Computed values

Compound & Symmetry & Case & Theory & Remark & Result \\
\hline
Gd0.875Bi0.125VO4 & I4_1/amd & random solid solution & r²SCAN & - & net spin magnetic moment per atom 0.00 Bohr magnetons per atom \\
Mg0.125Cu0.875WO4 & P2/c & random solid solution & r²SCAN & The cell didn't keep the structure that is given, since it was strained by 7%, so its values are those of a distorted form & net spin magnetic moment per atom 0.00 Bohr magnetons per atom; excess volume relative to Vegard's law 0.6 % \\